DFT-r2SCAN gives an interstitial bromine atom (Br_i) in Ni3Al [Pm-3m] (most stable configuration, 6 Ni neighboring Br, off-lattice host Ni, Br chemical potential from HBr (reactant) and H2 (product)) (remark: not checked against measurements; run without spin, though r2SCAN would give the crystal moments; the small cell strains the interstitial, raising its energy) a solution energy E_sol excluding zero-point energy of 6.33 eV and a ZPE-corrected solution energy of 6.36 eV.